DFT results

the reaction SiClF* → SiCl* + F* on Si-terminated hexagonal MoSi2(10-11) by harmonic transition-state theory on RPBE//rev-vdW-DF2 -> lg(k_fwd/s⁻¹) at 200 °C 8.2, lg(k_fwd/s⁻¹) at 300 °C 8.9, lg(k_fwd/s⁻¹) at 400 °C 9.4, log10 of the reverse reaction rate per site in s⁻¹ at unit coverages and 300 °C 8.0
bond-breaking step that turns adsorbed CH3CHCH into adsorbed CH3CCH plus hydrogen adatom on Hf/N-terminated HfN(100) by harmonic transition-state theory on optB88-vdW//rev-vdW-DF2 (remark: the same calculation in rev-vdW-DF2 missed its lab check on barriers; the program warned about an electronic state) -> lg(k_fwd/s⁻¹) at 200 °C 3.2, lg(k_fwd/s⁻¹) at 300 °C 4.8, lg(k_fwd/s⁻¹) at 400 °C 6.0, log10 of the reverse reaction rate per site in s⁻¹ at unit coverages and 300 °C 5.5
decomposition of adsorbed Ni(PF3)4 to adsorbed Ni(PF3)3 and PF3 over Ni/Si-terminated NiSi(111) with 13.0 preadsorbed silicon atoms per square nanometer, 1.54 nm² cell by harmonic transition-state theory on optB88-vdW//rev-vdW-DF2 (remark: the same calculation in rev-vdW-DF2 missed its lab check on clean surfaces' barriers; the surface itself rearranges; the search may have missed a lower arrangement of the layer) -> lg(k_fwd/s⁻¹) at 200 °C 5.6, lg(k_fwd/s⁻¹) at 300 °C 6.9, lg(k_fwd/s⁻¹) at 400 °C 7.8, log10 of the reverse reaction rate per site in s⁻¹ at unit coverages and 300 °C 3.2, log10 of the reactive sticking coefficient at 300 °C -4.4
adsorbed-state conversion of Ti(NH3)I2 into Ti(NH2)(HI)I on (100)-oriented TiN with nitrogen/titanium surface termination by harmonic transition-state theory on r²SCAN+rVV10//rev-vdW-DF2 (remark: the same calculation in rev-vdW-DF2 missed its lab check on barriers; only an estimate, as no saddle converged) -> lg(k_fwd/s⁻¹) at 200 °C 0.6, lg(k_fwd/s⁻¹) at 300 °C 2.8, lg(k_fwd/s⁻¹) at 400 °C 4.3, log10(k_rev/s⁻¹) at 300 °C 13.1
the reaction SiH3F* → SiH2F* + H* on Mo(110) by harmonic transition-state theory on rev-vdW-DF2 (remark: this method missed its lab check on barriers; it probably has a faster way to split) -> lg(k_fwd/s⁻¹) at 200 °C 12.8, lg(k_fwd/s⁻¹) at 300 °C 12.8, lg(k_fwd/s⁻¹) at 400 °C 12.8, log10 of the reverse reaction rate per site in s⁻¹ at unit coverages and 300 °C 8.5, log10 of the reactive sticking coefficient at 300 °C 0.0
reaction Rh(cyclo[CH2CH2CHCHCH2CHCHCH])(EtCp)* → Rh(EtCp)* + cyclo[CH2CH2CHCHCH2CHCHCH]* on Rh(211) by harmonic transition-state theory on r²SCAN+rVV10//rev-vdW-DF2 (remark: the same calculation in rev-vdW-DF2 missed its lab check on barriers; close to its periodic image, so may depend on the cell's size; the barrier may be far too high, as the path may not begin at the reactant's lowest pose; the slab's lower magnetic state isn't used) -> lg(k_fwd/s⁻¹) at 200 °C 4.3, lg(k_fwd/s⁻¹) at 300 °C 5.9, lg(k_fwd/s⁻¹) at 400 °C 7.0, log10 of the reverse reaction rate per site in s⁻¹ at unit coverages and 300 °C -3.4
Ir(C2H4)2* dissociation into Ir(C2H4)* and C2H4* on the Al/Ir-terminated IrAl(110) surface by harmonic transition-state theory on RPBE//rev-vdW-DF2 -> lg(k_fwd/s⁻¹) at 200 °C 4.6, lg(k_fwd/s⁻¹) at 300 °C 6.1, lg(k_fwd/s⁻¹) at 400 °C 7.1, log10 of the reverse reaction rate per site in s⁻¹ at unit coverages and 300 °C 3.2
the reaction CHCO* → CHC* + O* on Co(0001) by harmonic transition-state theory on optB88-vdW//rev-vdW-DF2 (remark: the same calculation in rev-vdW-DF2 missed its lab check on barriers) -> lg(k_fwd/s⁻¹) at 200 °C -2.3, lg(k_fwd/s⁻¹) at 300 °C 0.3, lg(k_fwd/s⁻¹) at 400 °C 2.2, log10 of the reverse reaction rate per site in s⁻¹ at unit coverages and 300 °C -3.3
Ir–hfac bond cleavage on Ir(111) (Ir(hfac)(CO)2* → Ir(CO)2* + hfac*), hfac: hexafluoroacetylacetonate by harmonic transition-state theory on RPBE//rev-vdW-DF2 (remark: DFT didn't follow the whole path) -> lg(k_fwd/s⁻¹) at 200 °C 3.9, lg(k_fwd/s⁻¹) at 300 °C 5.5, lg(k_fwd/s⁻¹) at 400 °C 6.7, log10 of the reverse reaction rate per site in s⁻¹ at unit coverages and 300 °C 3.7, log10 of the reactive sticking coefficient at 300 °C -13.5
conversion of adsorbed CH3N(C)CH2 and adsorbed oxygen into adsorbed CH3N(C)CH and adsorbed OH on Ni(111) by harmonic transition-state theory on RPBE//rev-vdW-DF2 -> log10 of the forward rate coefficient in s⁻¹ per surface site at 200 °C, for unit coverages of the reactants 1.3, log10 of the forward rate coefficient in s⁻¹ per surface site at 300 °C, for unit coverages of the reactants 3.5, log10 of the forward rate coefficient in s⁻¹ per surface site at 400 °C, for unit coverages of the reactants 5.0, log10 of the reverse reaction rate per site in s⁻¹ at unit coverages and 300 °C 5.8
reaction Ru(C2H5)Cp(CO)2* + H* → Ru(C2H5)(CO)2* + CpH* on Ru(0001) by harmonic transition-state theory on RPBE//rev-vdW-DF2 (remark: only an estimate, as no saddle converged) -> log10 of the forward rate coefficient in s⁻¹ per surface site at 200 °C, for unit coverages of the reactants 2.0, log10 of the forward rate coefficient in s⁻¹ per surface site at 300 °C, for unit coverages of the reactants 4.2, log10 of the forward rate coefficient in s⁻¹ per surface site at 400 °C, for unit coverages of the reactants 5.8, log10 of the reverse reaction rate per site in s⁻¹ at unit coverages and 300 °C -2.8
elementary step CHNH2* → CHNH* + H* on the Ru/Si-terminated (110) surface of RuSi in the CsCl structure type by harmonic transition-state theory on r²SCAN+rVV10//rev-vdW-DF2 (remark: the same calculation in rev-vdW-DF2 missed its lab check on barriers) -> lg(k_fwd/s⁻¹) at 200 °C 1.8, lg(k_fwd/s⁻¹) at 300 °C 3.7, lg(k_fwd/s⁻¹) at 400 °C 5.1, log10 of the reverse reaction rate per site in s⁻¹ at unit coverages and 300 °C 4.5